## GeHP (space group R3m, no. 160)
HSE06+D3 results
calculated energy band gap: 1.8 eV

## Ba2LaAs2Cl (space group P-3m1)
HSE06 results
calculated energy band gap: 1.1 eV